Computed values

formula	symmetry	system	functional	remark	surface energy per unit area [J m-2]
orthorhombic Bi$_{2}$Se$_{2}$Te(100) surface	Immm	12.7 Å thin film	DFT (r2SCAN)	-	0.22
tetragonal CuAg$_{2}$Mg(100) surface	I4/mmm	8.0 Å thin film	HSE03	doubtful: it includes the strain energy of another functional's geometry	0.98
tetragonal NiFe$_{2}$Mn(110) surface	P4mm	3.4 Å thin film	PET-OMat-S (machine-learned potential)	-	2.29
SrCu2In5	C2/m	(001) surface, 8.1 Å film	MACE-MPA-0 (machine-learned potential)	-	0.53
tetragonal GaFe$_{2}$Ti$_{3}$(110) surface	P4/mmm	8.2 Å thin film	mBEEF	doubtful: it includes the strain energy of another functional's geometry	2.14
TaW2Mo8	C2/m	(001) surface, 17.8 Å film	r2SCAN+SOC	doubtful: it includes the strain energy of another functional's geometry	3.51
tetragonal NbLaNaKO$_{5}$(100) surface	P4/nmm	5.8 Å thin film	r2SCAN+rVV10	-	1.02
NpTe	Fm-3m	(110) surface, 6.5 Å film	DFT-PBEsol	-	1.07
tetragonal Fe$_{4}$MnV$_{5}$(101) surface	P4/mmm	11.1 Å thin film	MACE-MPA-0 (machine-learned potential)	-	3.09
monoclinic Ir$_{3}$Ba$_{2}$O$_{8}$(110) surface	C2/m	5.6 Å thin film	DFT (LDA)	doubtful: it includes the strain energy of another functional's geometry	1.01
cubic GaAgAuSc(110) surface	F$\bar{4}$3m	6.9 Å thin film	hybrid DFT (HSE06)	doubtful: it includes the strain energy of another functional's geometry	1.07
hexagonal Cu$_{2}$V(10$\bar{1}$0) surface	P6/mmm	14.3 Å thin film	DFT-PBEsol	-	2.67
tetragonal PdTeI(001) surface	P4$_{2}$/mmc	8.4 Å thin film	DFT-PBEsol	-	0.23
tetragonal TaZr$_{4}$N$_{4}$(001) surface	I4/m	4.6 Å thin film	PET-MAD-S 1.6 (machine-learned potential)	-	1.78
Ba4PdAu	C2/c	(001) surface, 12.7 Å film	hybrid DFT (HSE06)	doubtful: it includes the strain energy of another functional's geometry	0.30
monoclinic ordered In$_{0.25}$Al$_{0.75}$As$_{0.25}$Sb$_{0.75}$(010) surface	Cm	8.7 Å thin film	hybrid DFT (HSE06)	-	0.53